{"formula": "GeTiO3", "sg": "Pm-3m", "xc": "DFT (PBEsol)", "Poisson's ratio (Hill average)": 0.305, "longitudinal speed of sound in a polycrystal [km/s]": 7.988, "transverse speed of sound in a polycrystal [km/s]": 4.235, "elastic Debye temperature [K]": 627.9}